Calculated properties

transition-state theory on optB88-vdW//r²SCAN+rVV10 predicts that the reaction O-H* + HfCp(OMe)3 → O-Hf(C5H5)(OMe)2* + MeOH (HfCp(OMe)3 = (cyclopentadienyl)trimethoxohafnium) at a full inhibitor layer of (dimethylamino)trimethylsilane (bound by SiMe3(NMe2) + H* → SiC3H9* + C2H7N; 2.5 per nm²) on amorphous HfO₂ film surface with an areal OH density of 6.7/nm² (1.19 nm² cell, gas at 10 Pa) (remark: not checked against measurements; one patch of a glass that a learned potential made; with estimated vibrations) has a Arrhenius activation energy of the reaction from the adsorbed state (250 °C) of 1.13 eV, a log10 of the rate constant of the reaction from the adsorbed state in s⁻¹ (250 °C) of -3.7, a log10 of the reverse rate constant in s⁻¹ (250 °C) of 11.3 and a log10 of the reaction probability per collision (250 °C) of -12.0.

transition-state theory on rev-vdW-DF2//r²SCAN+rVV10 predicts that the reaction CCTBA → Co2(CO)5(C6H10)* + CO* (CCTBA = dicobalt hexacarbonyl tert-butylacetylene) at a full inhibitor layer of aniline (bound by aniline → C6H6N* + ½ H2; 4.5 per nm²), less one molecule per cell, on clean (100) surface of TiN (1.78 nm² cell, gas at 10 Pa) (remark: not checked against measurements; with estimated vibrations) has a Arrhenius activation energy of the reaction from the adsorbed state (250 °C) of 1.70 eV, a log10 of the rate constant of the reaction from the adsorbed state in s⁻¹ (250 °C) of -3.5, a log10 of the reverse rate constant in s⁻¹ (250 °C) of 12.6 and a log10 of the forward rate per site in s⁻¹, ignoring the reverse reaction (250 °C) of -12.5.

transition-state theory on r²SCAN+rVV10 predicts that the reaction Ta(NtBu)(NMe2)3 → C10H26N4Ta* + H* (by C-H scission; Ta(NtBu)(NMe2)3 = (tert-butylimido)tris(dimethylamido)tantalum) at a full inhibitor layer of butanethiol (bound by BuSH → C4H9S* + ½ H2; 6.1 per nm²), less one molecule per cell, on bare copper(111) (1.48 nm² cell, gas at 10 Pa) (remark: not checked against measurements; a surface atom is drawn up, over an unknown barrier; an unconfirmed saddle; its electronic state is in doubt; with estimated vibrations) has a Arrhenius activation energy of the reaction from the adsorbed state (250 °C) of 2.90 eV, a log10 of the prefactor of the reaction from the adsorbed state in s⁻¹ (250 °C) of 11.1, a log10 of the rate constant of the reaction from the adsorbed state in s⁻¹ (250 °C) of -16.8 and a log10 of the reaction probability per collision (250 °C) of -31.3.

transition-state theory on ωB97M-V//r²SCAN+rVV10 gives the reaction [C6H5O]* + HfCl4 → Cl* + [C6H5O]HfCl3 at a full inhibitor layer of phenol (bound by phenol + OH* → C6H5O* + H2O; 4.1 per nm²) on amorphous SiO₂ film surface with an areal OH density of 4.1/nm² (1.45 nm² cell, gas at 10 Pa) (remark: not checked against measurements; one patch of a glass that a learned potential made; the slab has a lower form; with estimated vibrations) a Arrhenius activation energy of the reaction from the adsorbed state (250 °C) of 2.09 eV, a log10 of the rate constant of the reaction from the adsorbed state in s⁻¹ (250 °C) of -8.5, a log10 of the reverse rate constant in s⁻¹ (250 °C) of -1.3, a log10 of the rate constant of desorption of the gaseous product in s⁻¹ (250 °C) of 12.5 and a log10 of the reaction probability per collision (250 °C) of -19.9.

transition-state theory on optB88-vdW//r²SCAN+rVV10 predicts that the reaction MoCl5 → MoCl4* + Cl* at a full inhibitor layer of pinacolborane (bound by HBpin → BC6H12O2* + ½ H2; 2.7 per nm²), less one molecule per cell, on bare W(110) (1.48 nm² cell, gas at 10 Pa) (remark: not checked against measurements; from a constrained structure, not a true saddle; with estimated vibrations) has a Arrhenius activation energy of the reaction from the adsorbed state (400 °C) of 0.66 eV, a log10 of the rate constant of the reaction from the adsorbed state in s⁻¹ (400 °C) of 8.3 and a log10 of the reaction probability per collision (400 °C) of 0.0.

transition-state theory on r²SCAN+rVV10 gives the reaction C2H5S* + H2O → C2H6S + OH* at a full inhibitor layer of diethyl sulfide (bound by Et2S → C2H5S* + C2H5*; 2.5 per nm²) on bare ruthenium(0001) (1.57 nm² cell, gas at 10 Pa) (remark: this method missed its lab check on layers' densities and losses; the reference surface relaxed to a lower form) a Arrhenius activation energy of the reaction from the adsorbed state (250 °C) of 1.14 eV, a log10 of the prefactor of the reaction from the adsorbed state in s⁻¹ (250 °C) of 12.4, a log10 of the rate constant of the reaction from the adsorbed state in s⁻¹ (250 °C) of 1.4, a log10 of the reverse rate constant in s⁻¹ (250 °C) of 12.2, a Arrhenius activation energy of desorption of the gaseous product (250 °C) of 1.21 eV and a log10 of the prefactor of desorption of the gaseous product in s⁻¹ (250 °C) of 17.8.

transition-state theory on r²SCAN+rVV10 gives the reaction [C8H18O3P]* + Mo(CO)6 → [C8H18O3P]Mo(CO)5* + CO at a full inhibitor layer of octylphosphonic acid (bound by OctPO3H2 + NH2* → PC8H18O3* + NH3; 4.3 per nm²), less one molecule per cell, on amorphous Si₃N₄ with 4.3 NH₂ and 4.3 NH per 100 Å² of surface (1.16 nm² cell, gas at 10 Pa) (remark: not checked against measurements; its edge-sharing tetrahedra may be unusually reactive; one patch of a glass that a learned potential made; the reference layer relaxed to a lower form; the slab has a lower form; with estimated vibrations) a Arrhenius activation energy of the reaction from the adsorbed state (250 °C) of 1.88 eV, a log10 of the prefactor of the reaction from the adsorbed state in s⁻¹ (250 °C) of 12.2, a log10 of the rate constant of the reaction from the adsorbed state in s⁻¹ (250 °C) of -5.8, a log10 of the reverse rate constant in s⁻¹ (250 °C) of 5.2 and a log10 of the reaction probability per collision (250 °C) of -18.6.